DFT results

The reaction Mo(cht)(CO)3 → Mo(cht)(CO)2* + CO (Mo(cht)(CO)3 = tricarbonyl(cycloheptatriene)molybdenum) on wurtzite CoO(0001) with 5.7 bridging OH per nm² (a model of cobalt's native oxide) (1.40 nm² cell) was studied in r2SCAN+rVV10 (remark: not checked against measurements), where its reaction energy (from the separated reactants to the adsorbed products) equals -0.38 eV, its reaction energy (from the separated reactants to the separated products) equals 0.65 eV, its reaction energy (from the separated reactants to the separated products, with the surface annealed) equals -0.10 eV and its desorption energy of the gaseous product equals 1.02 eV.
Within transition-state theory on r2SCAN+rVV10, the reaction C2H5O* → C2H4 + O* + H* at a full inhibitor layer of ethanol (bound by EtOH → C2H5O* + ½ H2; 6.7 per nm²) on bare TiN(100) slab (1.78 nm² surface unit cell) (remark: this method missed its lab check on layers' densities and losses; with estimated vibrations) is found to have a Arrhenius activation energy of the forward reaction (250 °C) of 2.07 eV, a log10 of the prefactor of the forward reaction in s⁻¹ (250 °C) of 12.9, a log10 of the rate constant of the forward reaction in s⁻¹ (250 °C) of -7.0, a log10 of the reverse rate constant in s⁻¹ (250 °C) of 8.2, a Arrhenius activation energy of desorption of the gaseous product (250 °C) of 0.38 eV and a log10 of the prefactor of desorption of the gaseous product in s⁻¹ (250 °C) of 16.2.
The reaction HfCl4 → HfCl3* + Cl* on dried amorphous SiO2 surface exposing strained Si sites (free OH density 1.4 nm⁻²) (A = 1.45 nm², P = 10 Pa) was studied in transition-state theory on r2SCAN+rVV10 (remark: this method missed its lab check on sticking probabilities; one patch of a glass that a learned potential made; other bonds change too; the slab has a lower form; with estimated vibrations), where its log10 of the net rate per site in s⁻¹, ignoring competing reactions (150 °C) equals -2.9, its log10 of the net rate per site in s⁻¹, ignoring competing reactions (250 °C) equals 0.1, its log10 of the net rate per site in s⁻¹, ignoring competing reactions (350 °C) equals 0.7 and its log10 of the net rate per site in s⁻¹, ignoring competing reactions (450 °C) equals 0.6.
Within r2SCAN+rVV10, tetrakis(ethylmethylamido)hafnium adsorbed on a full inhibitor layer of aniline (bound by aniline → C6H6N* + ½ H2; 2.7 per nm²), less one molecule per cell, on clean W(110) (1.48 nm² surface unit cell) is found to have a shortest distance from the molecule's H to the surface's W of 2.96 Å, a height of the precursor's Hf above the undisturbed layer's top heavy atom of 3.5 Å and a net Bader charge of the adsorbed molecule of -0.05 e.
Tetraisopropoxohafnium adsorbed on clean Pt(111) (A = 1.67 nm², P = 10 Pa) was studied in transition-state theory on optB88-vdW//r2SCAN+rVV10 (remark: not checked against measurements; its electronic state is in doubt), where its log10 of the equilibrium fractional coverage by the intact molecule, ignoring reactions (250 °C) equals 0.0.
The reaction C4H9S* → C4H8 + SH* at a full inhibitor layer of butanethiol (bound by BuSH → C4H9S* + ½ H2; 7.0 per nm²) on bare Rh(111) (0.99 nm² cell) was studied in rev-vdW-DF2//r2SCAN+rVV10 (remark: r2SCAN+rVV10 missed its lab check on layers' densities and losses; a higher saddle may lie on the way; a lower path may exist; its electronic state is in doubt; r2SCAN+rVV10's magnetism here may be an artefact), where its activation barrier equals 2.28 eV.
The reaction HfCp2Cl2 → Hf(C5H5)2Cl* + Cl* (HfCp2Cl2 = dichlorobis(cyclopentadienyl)hafnium) on clean Co(0001) (0.84 nm² surface unit cell) was studied in RPBE//r2SCAN+rVV10 (remark: r2SCAN+rVV10 missed its lab check on barriers; a higher saddle may lie on the way; crowded by its periodic images), where its transition-state energy (relative to the separated reactants) equals 1.41 eV.
Within transition-state theory on r2SCAN+rVV10, the reaction [C4H9S]* + Hf(NMe2)4 → NMe2* + [C4H9S]Hf(NMe2)3* (Hf(NMe2)4 = tetrakis(dimethylamido)hafnium) at a full inhibitor layer of butanethiol (bound by BuSH → C4H9S* + ½ H2; 5.9 per nm²) on bare Cu(100) (1.01 nm² cell, gas at 10 Pa) (remark: not checked against measurements; a higher saddle may lie on the way; a product has no bond to the surface, and might desorb; a surface atom is drawn up, over an unknown barrier; an inhibitor lifts off the surface, over an unknown barrier; from a constrained structure, not a true saddle; includes a rearrangement of the surface; the top may be a constrained point on the way into the layer; with estimated vibrations) is found to have a log10 of the reverse rate constant in s⁻¹ (250 °C) of 8.1.
Within optB88-vdW//r2SCAN+rVV10, the reaction Ru(EtCp)2 → C14H17Ru* + H* (by C-H scission, on the surface's metal atoms; Ru(EtCp)2 = bis(ethylcyclopentadienyl)ruthenium) at a full inhibitor layer of butanethiol (bound by BuSH → C4H9S* + ½ H2; 5.0 per nm²), less one molecule per cell, on Mo(110), with half a layer of O in threefold hollows (2×1) (1.82 nm² cell) (remark: not checked against measurements; an unconfirmed saddle; the reference layer relaxed to a lower form) is found to have a transition-state energy (relative to the separated reactants) of 1.43 eV, an activation barrier (from the adsorbed state) of 2.27 eV and a shift of the transition-state energy by the inhibitor (inhibited less uninhibited surface, each at its best site) of 1.81 eV.
The reaction N-H* + RuO4 → N-RuO3(OH)* (with one of the surface's N pulled off it and onto the Ru in the product's settled form) on aminated m-HfO2(001) with 3.8 bridging NH2/nm² and 3.8 bridging OH/nm² (1.06 nm² surface unit cell) was studied in r2SCAN+rVV10 (remark: the slab has a lower form), where its Bader charge of the reacting N atom at the transition state equals -1.00 e, its Bader charge of the reacting H atom at the transition state equals 0.54 e, its Bader charge of the reacting Ru atom at the transition state equals 2.23 e and its Bader charge of the reacting O atom at the transition state equals -0.81 e.
The reaction MoCl5 → MoCl4* + Cl* on F-terminated amorphous Al2O3 (7.2 F nm⁻²) (1.11 nm² surface unit cell) was studied in rev-vdW-DF2//r2SCAN+rVV10 (remark: r2SCAN+rVV10 missed its lab check on barriers; one patch of a glass that a learned potential made; the saddle may be that of another motion; the slab has a lower form), where its transition-state energy (relative to the separated reactants) equals -0.04 eV.
The reaction Ru(EtCp)2 → C14H17Ru* + H* (by C-H scission; Ru(EtCp)2 = bis(ethylcyclopentadienyl)ruthenium) at a full inhibitor layer of (dimethylamino)trimethylsilane (bound by SiMe3(NMe2) → SiC5H14N* + ½ H2; 2.2 per nm²) on clean Ru(10-10) (0.92 nm² surface unit cell) was studied in r2SCAN+rVV10 (remark: not checked against measurements; r2SCAN+rVV10's magnetism here may be an artefact), where its transition-state energy (relative to the separated reactants) equals -0.28 eV, its shift of the transition-state energy by the inhibitor (inhibited less uninhibited surface, each at its best site) equals 3.21 eV and its reaction energy (from the separated reactants to the adsorbed products) equals -0.99 eV.